Computed values

Task: estimate the WC result for Zn substituting for Al in BaAlGe in P-6m2 (under +2.25% of biaxial strain in the (0001) plane (on the ordered crystal's own axes), 1 in 8) (remark: doubtful: it includes the strain energy of another functional's geometry).
Answer: substitution energy -0.09 eV

Q: What does HSE06@PBE give for a BiNaSe2(001) slab in Fd-3m, no. 227 (12.1 Å thick film)?
A: The computed smallest direct gap is 2.322 eV.

Task: estimate the GGA-PBE result for a cryolite-type ScNa3Cl6(010) slab (10.8 Å thick film).
Answer: ionization potential 7.06 eV

Q: What does GGA-PBEsol give for a hexagonal-diamond germanium(10-10) slab in P63/mmc, no. 194 (6.9 Å film with H-terminated surfaces)?
A: The computed smallest direct gap is 0.937 eV.

Task: estimate the r²SCAN result for In2AlSc3N6 in Cm, no. 8.
Answer: electron effective mass 0.52 m_e

Q: What does GGA-PBEsol give for the (001) surface of HfMoSi in Pnma (16.3 Å film)?
A: The work function is 4.34 eV.

Q: What does r²SCAN give for a C substitutional on N (CN) (6-fold site) in TaLaN2O in Fmmm, no. 69 (dopant: C, 6.25%)?
A: The lattice constant a is 7.926 Å, the lattice constant b is 8.021 Å, the lattice constant c is 8.318 Å, the mean distance from the doped site to its 2 nearest neighbours is 2.114 Å and the change in volume per atom is 0.549 %.

Q: What does PBE+D3(BJ) give for a sheet of PdTa2Se5 in Cmcm (1 layer)?
A: The density of states within about 0.2 eV of the Fermi level is 0.209 states/eV per atom.

Q: What does GGA-PBEsol give for a Ni2Pt(110) slab in I4/mmm, no. 139 (9.3 Å thick film)?
A: The work function is 5.32 eV.

Q: What does GGA-PBE give for an iron palladium(10-10) slab in R-3m, no. 166 (4.7 Å thick film)?
A: The magnetic moment is 1.68 μB/atom.

Q: What does r²SCAN give for a neutral Si-on-Co antisite defect (SiCo) in NiCoSi4 in C2/m, no. 12 (36-atom supercell, referenced to the pure elements) (remark: doubtful: it includes the strain energy of another functional's geometry)?
A: The formation energy is 3.38 eV.

Q: What does MACE-MPA-0 (machine-learned potential) give for a neutral vacancy on the vanadium sublattice (v_V) in VGaTe4 in P2/m, no. 10 (24-atom supercell, referenced to the pure elements) (remark: doubtful: it includes the strain energy of another functional's geometry)?
A: The formation energy is 1.61 eV.

Task: estimate the rVV10 result for the (10-10) surface of MoC in P63/mmc (10.1 Å film).
Answer: work function 4.72 eV
Experiment gives MoC (phase not stated) a work function of 3.8 eV.

Q: What does r²SCAN give for a neutral P vacancy in LaFe4P12 in Im-3 (34-atom cell, from the pure elements) (remark: doubtful: it includes the strain energy of another functional's geometry)?
A: The formation energy is 2.96 eV.

Q: What does HSE06@PBE give for a (010)-cut slab of SnHfO4 (~7 Å thick ({100} of the parent tetragonal lattice), outermost O replaced by Se)?
A: The electron affinity is 4.85 eV.

Task: estimate the GGA-PBEsol result for a NiCo2Si6(100) slab in I4/mmm, no. 139 (7.5 Å thick film).
Answer: work function 5.08 eV

Q: What does GGA-PBEsol give for a neutral Br interstitial (Br_i) in Sr2H2ClBr in P4mm, no. 99 (calculated in a cell of 24 atoms)?
A: The largest shift of a host atom is 2.824 Å.

Task: estimate the PW91 result for a SC16 gallium arsenide(001) slab (10.6 Å thick film).
Answer: computed band gap 0.60 eV
Measurements on bulk GaAs (phase not stated) find a band gap of 1.4 eV (n+ layer, rounded value).

Q: What does r²SCAN give for HgPt2Te3 in P-3m1, no. 164?
A: The volume is 25.4 Å³/atom.

Q: What does optB88-vdW give for a neutral vacancy on the W sublattice (VW) in WTaTe4 in P-6m2, no. 187 (calculated in a cell of 24 atoms)?
A: The density of states within about 0.4 eV of the Fermi level is 0.679 states/eV per atom.

Task: estimate the MACE-MPA-0 (machine-learned potential) result for a Se substitutional on N (SeN) (next to 4 In and 2 Y) in In3YN4 in Pm-3m, no. 221 (1/16 substitution).
Answer: substitution energy 1.50 eV

Task: estimate the SevenNet-l3i5 (machine-learned potential) result for SnZrSi2O8 in Cm, no. 8 (remark: doubtful: the cell and its end members may not have kept one structure).
Answer: energy of mixing from ZrSi3O8 and ZrSn3O8 in the Fmm2 structure -6.106 meV/atom

Q: What does GGA-PBEsol give for an As substitutional on Si (AsSi) (next to 3 Mn and 6 Sc) in MnScSi in P-62m, no. 189 (dopant: As, 16.7%)?
A: The density of states within about 0.4 eV of the Fermi level is 0.614 states/eV per atom, the spin polarisation near the Fermi level is -25.50 %, the net spin moment of the cell is 11.92 μB and the largest spin moment on one atom is 2.142 μB.

Q: What does r²SCAN give for Sc4AlYN6 in Cm, no. 8?
A: The energy of mixing from YSc2N3 and AlSc2N3 in the C2/m structure is 13.37 meV/atom.